First-principles data

crystal, symmetry, system, method, result
β-gallia, C2/m, "gallium vacancy adjacent to a tin-for-gallium substitution, charge 0, spin 1, on the Ga site with 4 O at a mean 1.84 Å and the Ga site with 4 O at a mean 1.84 Å, about C2h symmetry, nucleus: Ga with 4 O at 1.82 to 1.86 Å, 4.28 Å from the atom with the most spin, mean of 2 alike", HSE06 hybrid DFT, CQ(⁶⁹Ga) 15.5 MHz; η 0.80; net spin within the atom's Voronoi cell 0.000 electrons
wurtzite GaN, P63mc, "Be on Ga's site next to a vacancy of Ga, charge -2, spin 1, about C1 symmetry, nucleus: Ga with 4 N at 1.92 to 1.95 Å, 3.94 Å from the atom with the most spin", r2SCAN on HSE06 geometries, CQ(⁶⁹Ga) -10.1 MHz; net spin within the atom's Voronoi cell -0.004 electrons